intermetallic MoNi₉Ga₂ [P4/mmm]
functional: r2SCAN
r2SCAN-calculated adhesion work W_adh at the interface with MgO(001): 0.67 J/m^2
W_adh/(2γ_film) on MgO(001) calculated with r²SCAN: 0.16

intermetallic HfMoTc₂ [Fm3̄m]
functional: r2SCAN
r2SCAN-calculated adhesion work W_adh at the interface with MgO(001): 0.73 J/m^2

SrIn [Pm-3m], partner: MgO(001), face: (0 0 1)
functional: r2SCAN
r2SCAN-calculated adhesion work W_adh at the interface with MgO(001): 0.43 J/m^2
W_adh/(2γ_film) on MgO(001) calculated with r²SCAN: 0.26